Pt6CrMn (P4/mmm, no. 123) | HSE06 (remark: doubtful: it includes the strain energy of another functional's geometry) | formation energy referenced to the Pm-3m phases of MnPt3 and CrPt3: -5.125 meV per atom